Fe4OF7 (Cc)
functional: r2SCAN+U
computed smallest valence-to-conduction band separation at the same k-point: 1.11 eV

RuMn4Ta5 (P4/mmm)
functional: DFT-r2SCAN
elastic constant C11: 490 GPa
elastic constant C12: 141 GPa
elastic constant C13: 145 GPa
elastic constant C33: 493 GPa
elastic constant C44: 101 GPa
elastic constant C66: 104 GPa